Crystal	Case	Functional	Remark	Result
vacancy left by removing one Al atom from the Al-terminated (100) surface of CsCl-type OsAl	ideal bulk truncation, energetically most favorable termination	r2SCAN	not checked against measurements; uses lower magnetic states in which it wasn't relaxed	Vineyard effective frequency 15 THz; saddle-point unstable-mode frequency (absolute value) 3.5 THz
Nb adatom on NbSi2(10-11) (C40 structure, Si-terminated)	outermost atoms shifted to the lowest-energy configuration found without enlarging the as-cut cell	r2SCAN	not checked against measurements; its lowest form is Nb on Si's site plus Si adatom; a lower path may exist; uses lower magnetic states in which it wasn't relaxed; this form of the face wouldn't be stable in equilibrium	Vineyard prefactor for hopping along [010] 0.46 THz; magnitude of the imaginary mode frequency at the saddle point for the hop along [010] 3.3 THz
single Cu vacancy on CuAl(20-1) (C2/m phase, Al/Cu termination)	top atoms rearranged to the lowest-energy geometry found in the as-cut cell, unit cell with β = 125°	r2SCAN	not checked against measurements; this form of the face wouldn't be stable in equilibrium	Vineyard prefactor for hopping along [0-10] 19 THz; magnitude of the imaginary mode frequency at the saddle point for the hop along [0-10] 1.5 THz
the Al adatom on Al/Cu-terminated θ-CuAl2(101)	top atoms shifted to the lowest form found in the cut's own cell	r2SCAN	not checked against measurements; this form of the face wouldn't be stable in equilibrium; the path runs obliquely to this direction	Vineyard pre-exponential factor of the jump rate across [-1-11] 75 THz; TS imaginary frequency, magnitude, across [-1-11] 1.8 THz